optPBE-vdW gives a neutral Sb vacancy in Ba7BiSb2O2 (I4/mmm) (24-atom cell, from the pure elements) (remark: doubtful: it includes the strain energy of another functional's geometry) an energy of formation of 3.98 eV.